{"formula": "TiPtSi₂", "sg": "Cmcm, No. 63", "xc": "SevenNet-0 (machine-learned potential)", "remark": "doubtful: it relaxed to a cell whose proportions differ from the given one's by over 8%", "shear modulus (VRH average) [GPa]": 17.40, "Young's modulus (Voigt–Reuss–Hill average) [GPa]": 49.90, "maximum phonon frequency at Γ (simulation cell) [cm⁻¹]": 477.2, "νH": 0.434, "longitudinal acoustic velocity (polycrystalline average) [km/s]": 4.382, "isotropic aggregate VS [km/s]": 1.494}
{"formula": "Zn2SnPbPBi2Sb", "sg": "P1", "case": "1 + 1 superlattice", "xc": "PET-OMat-S (machine-learned potential)", "shear modulus (VRH average) [GPa]": 16.93, "Young's modulus (Voigt–Reuss–Hill average) [GPa]": 44.29, "maximum phonon frequency at Γ (simulation cell) [cm⁻¹]": 305.6, "νH": 0.308, "longitudinal acoustic velocity (polycrystalline average) [km/s]": 3.042, "isotropic aggregate VS [km/s]": 1.602}
{"formula": "CuRu₄", "sg": "C2/m, No. 12", "xc": "PET-OMAD-S (machine-learned potential)", "shear modulus (VRH average) [GPa]": 130.9, "Young's modulus (Voigt–Reuss–Hill average) [GPa]": 335.8, "maximum phonon frequency at Γ (simulation cell) [cm⁻¹]": 236.6, "νH": 0.282, "longitudinal acoustic velocity (polycrystalline average) [km/s]": 6.026, "isotropic aggregate VS [km/s]": 3.319}
{"formula": "Hg₅ZnSe₂Te₄", "sg": "P3m1, No. 156", "xc": "Stillinger-Weber (force field)", "shear modulus (VRH average) [GPa]": 17.01, "Young's modulus (Voigt–Reuss–Hill average) [GPa]": 45.60, "elastic stiffness constant C11 [GPa]": 72.45, "elastic stiffness constant C12 [GPa]": 36.52, "elastic stiffness constant C13 [GPa]": 33.87, "elastic stiffness constant C33 [GPa]": 75.68}